Simulation summary

Ni2Cu [P-3m1, trigonal], (0001)-plane biaxial strain: +1.5%, cell clamped out of plane
functional: PBEsol+DMFT
highest long-lived on-site d-electron moment in the paramagnetic (PM) phase: 0.303 μB
instantaneous d-shell moment (maximum over sites): 1.023 μB
mass enhancement m*/m: 2.258

HfMn3Ga8 [P3m1, trigonal], under an applied pressure of 1.5 GPa
functional: PBEsol+DMFT
highest long-lived on-site d-electron moment in the paramagnetic (PM) phase: 3.599 μB
instantaneous d-shell moment (maximum over sites): 3.730 μB

V3FeCo4 [I4/mmm], at 7.5 GPa
functional: PBEsol+DMFT
highest long-lived on-site d-electron moment in the paramagnetic (PM) phase: 0.661 μB
instantaneous d-shell moment (maximum over sites): 1.881 μB
mass enhancement m*/m: 1.533

Cr3GaC2 [P6_3/mmc, hexagonal]
functional: PBEsol+DMFT
highest long-lived on-site d-electron moment in the paramagnetic (PM) phase: 0.742 μB
instantaneous d-shell moment (maximum over sites): 2.062 μB
mass enhancement m*/m: 1.682